CdZnAl4O8 (space group Cm, No. 8), neutral aluminum vacancy (site 2 of 4), relative to the pure elements, supercell of 28 atoms | AM05 (remark: doubtful: it includes the strain energy of another functional's geometry) | ΔE_f 10.60 eV
Ga4AlP5 (space group Imm2), neutral Al-on-P antisite (next to 4 Ga), 30-atom cell, from the pure elements | r2SCAN meta-GGA (remark: doubtful: it includes the strain energy of another functional's geometry) | ΔE_f 3.41 eV